First-principles data

GGA-PBEsol predicts that CuAu-ordered Ga2AsSb (P-4m2, #115) has a lattice constant a of 4.169 Å, a lattice constant c of 5.892 Å, a density of 5.451 g/cm³ and a mean distance to the nearest neighbour of 2.524 Å.
GGA-PBEsol gives SnSiC2 (P3m1, #156) (-1.2% isotropic strain within the (0001) plane) a mean electron effective mass of 0.43 m_e.
GGA-PBEsol predicts that KSn2PCl6 (P4/mmm, #123) has a volume of 29.8 Å³/atom.
GGA-PBE predicts that WMoO6 (P4/nmm, #129) (external pressure of 10 GPa) has a volume of 13.5 Å³/atom.
MACE-MPA-0 (machine-learned potential) gives CdSnSi2O7 (C2) (-1.5% biaxial strain in the (001) plane) an energy relative to the unstrained cell of 3.473 meV/atom and a mean in-plane stress, positive in tension of -3.021 GPa.
GGA-PBEsol gives PbGeSSe (R3m, #160) a volume of 23.6 Å³/atom.
GGA-PBEsol gives Ca6SiGeN2 (Fm-3m, #225) a volume of 21.4 Å³/atom.
MACE-MPA-0 (machine-learned potential) predicts that Ni2InSb (Fm-3m, #225) has a lowest optical phonon at the zone centre (negative if imaginary) of -36.53 cm⁻¹.
PBEsol+D3(BJ) gives Zn2InAl3O8 (Cm, #8) a calculated smallest direct gap of 2.307 eV.
WC predicts that macedonite (lead titanate) ((100) plane strained biaxially by +1.5%, remaining dimensions unchanged) has a lowest optical phonon at the zone centre (negative if imaginary) of 65.81 cm⁻¹.
GGA-PBE gives HfWN2 (P-6m2, #187) a volume of 11.1 Å³/atom.
HSE06@PBE gives Ga2AlSb3 (Pm, #6) (+1% [001] uniaxial strain) a calculated smallest direct gap of 0.881 eV.
DFT-LDA predicts that Sc2GaAlO6 (R3, #146) has a formation energy of -3.35 eV/atom.
optB88-vdW gives I-gold(I) bromide a hole mass (harmonic mean over directions) of 0.496 m_e.
r²SCAN predicts that W3Co8Al (R3m, #160) has a density of states within about 0.4 eV of the Fermi level of 1.022 states/eV per atom, a spin polarisation near the Fermi level of -36.37 % and a largest spin moment on one atom of 1.775 μB.
GGA-PBE predicts that MoSTe (F-43m, #216) (same cell size and shape as SnSTe) has a mean distance to the nearest neighbour of 2.621 Å and a mean distance from the Mo site to its 3 nearest neighbours of 2.375 Å.
GW (G₀W₀@PBE) gives GaY3N4 (P3m1) a calculated smallest direct gap of 1.857 eV.
Measurements on FeP (Pnma) find an ordered moment of 0.41 μB (MnP type, for Fe, double helix). LDA (VWN) gives murashkoite (iron monophosphide) a density of states within about 0.2 eV of the Fermi level of 0.368 states/eV per atom and a largest spin moment on one atom of 0.504 μB.
SCAN gives WTiO4 (Pmmm, #47) (+1.5% isotropic strain within the (100) plane) a density of states within about 0.4 eV of the Fermi level of 0.420 states/eV per atom.
AM05 predicts that Ru2FePb (Fm-3m, #225) has a largest spin moment on one atom of 3.094 μB, a Poisson's ratio (Hill average) of 0.333, a longitudinal speed of sound in a polycrystal of 4.932 km/s, a transverse speed of sound in a polycrystal of 2.466 km/s and an elastic Debye temperature of 333.7 K.
GGA-PBEsol gives MoSiC2 (P63mc, #186) (-1% [0001] uniaxial strain) a density of states within about 0.2 eV of the Fermi level of 0.443 states/eV per atom, an energy relative to the unstrained cell of 1.507 meV/atom and a uniaxial stress, positive in tension of -3.769 GPa.
r²SCAN predicts that ScGaAl2N4 (Pm) (+4.5% biaxial strain in the (010) plane) (remark: doubtful) has a hole mass (harmonic mean over directions) of 1.259 m_e.
GGA-PBEsol predicts that Ru2Co2Ni (R3m, #160) (remark: doubtful) has a density of states within about 0.2 eV of the Fermi level of 1.294 states/eV per atom and a spin polarisation near the Fermi level of -26.60 %.
GW (G₀W₀@PBE) gives In3AlO6 (R3, #146) a calculated band gap of 2.81 eV.
HSE06@PBE gives GaNbC2 (P63mc, #186) ((11-20) plane strained biaxially by +3%, remaining dimensions unchanged) a calculated band gap of 1.06 eV.
DFT-LDA gives PbSi3C4 (P3m1) a volume of 11.7 Å³/atom.
r²SCAN gives K3NaSe2O8 (P-3m1) (on the lattice of K3NaS2O8) a bulk modulus of 54 GPa.
GGA-PBE gives K2TaBiO6 (P4mm, #99) (same cell size and shape as K2TaNbO6) a calculated band gap of 0.00 eV.
PET-OMat-S (machine-learned potential) predicts that ZrTi2PdSi4 (Pm, #6) has a lowest optical phonon at the zone centre (negative if imaginary) of 67.89 cm⁻¹.
MACE-MPA-0 (machine-learned potential) predicts that Hg4SSeTe2 (Pm) has a formation energy of -0.16 eV/atom.
WC gives Cs2InPBr6 (P4/mmm, #123) (remark: doubtful) a density of states within about 0.2 eV of the Fermi level of 0.138 states/eV per atom.
GGA-PBEsol gives Hf2Ti2AlN3 (P-3m1, #164) a lattice constant a of 3.073 Å, a lattice constant c of 23.98 Å, a density of 8.832 g/cm³, a mean distance to the nearest neighbour of 2.238 Å, a shortest distance from N to its first shell of neighbours of 2.080 Å and a longest distance from N to its first shell of neighbours of 2.244 Å.